Computed values

| Crystal | Case | Functional | Remark | Vibrational frequency in the harmonic approximation [cm^-1] | ν̃_harm with H replaced by ²H [cm^-1] |
|---|---|---|---|---|---|
| low-cristobalite SiO2(101) (single-silanol coverage: 4.9 nm⁻²) | band of the torsion of OH bonded to Si (one mode per cell) at the reacting site after the step O-SiMe3* + ZrCl4 → O-ZrCl3* + SiMe3Cl (earlier: SiMe3(NMe2) binds at O-H and loses NMe2 as HNMe2), 1.6 nm² cell | r2SCAN+rVV10 | such values missed their lab check in r2SCAN+rVV10; the product may have lower forms | 510 | 361 |